Compound, Space group, Case, Theory, Spin density integrated over the atom's Voronoi cell [electrons]
monoclinic HfO2, P21/c, "vanadium (V, which isn't a vacancy) on Hf's site, charge -1, spin 1, about C1 symmetry, nucleus: Hf with 7 O at 2.04 to 2.25 Å, 3.4 Å from the atom with the most spin", r2SCAN on HSE06 geometries, 0.001